Relaxed structures from a DFT study of the gas-phase protolysis ScCp2Cl + HCOOH → Sc(HCOO)CpCl + CpH

They can include metastable forms and fragments. Learned potentials proposed many of the starting structures.

A free molecule (6 C, 1 Cl, 6 H, 2 O and 1 Sc atoms, singlet), relaxed in ωB97X-D3(BJ):
16
pbc="F F F"
Sc 0.429 -0.745 -0.452
C 1.12 0.501 1.503
H 1.859 0.052 2.168
C 1.407 1.309 0.373
H 2.402 1.584 0.021
C 0.175 1.658 -0.239
H 0.053 2.254 -1.144
C -0.872 1.069 0.515
H -1.937 1.131 0.289
C -0.288 0.354 1.591
H -0.828 -0.23 2.337
Cl 2.411 -1.854 -0.878
O -0.87 -0.875 -2.141
C -1.51 -1.787 -1.538
H -2.361 -2.284 -2.042
O -1.189 -2.136 -0.362

The reactants' complex (11 C, 1 Cl, 12 H, 2 O and 1 Sc atoms, singlet), relaxed in ωB97X-D3(BJ):
27
pbc="F F F"
Sc 0.224 -0.063 -0.008
C 1.452 1.9 -0.878
H 2.405 1.722 -1.373
C 0.184 1.896 -1.501
H -0.003 1.733 -2.563
C -0.799 2.12 -0.499
H -1.877 2.159 -0.655
C -0.135 2.253 0.74
H -0.609 2.427 1.705
C 1.259 2.099 0.51
H 2.044 2.146 1.265
C 1.157 -1.492 1.751
H 2.23 -1.686 1.726
C 0.16 -2.266 1.103
H 0.341 -3.149 0.49
C -1.092 -1.662 1.354
H -2.056 -2.003 0.976
C -0.875 -0.505 2.141
H -1.645 0.178 2.499
C 0.518 -0.41 2.399
H 1.009 0.367 2.984
Cl 1.821 -1.221 -1.52
O -1.418 -0.687 -1.367
C -1.53 -1.23 -2.461
H -2.523 -1.362 -2.925
O -0.563 -1.697 -3.188
H 0.322 -1.568 -2.707
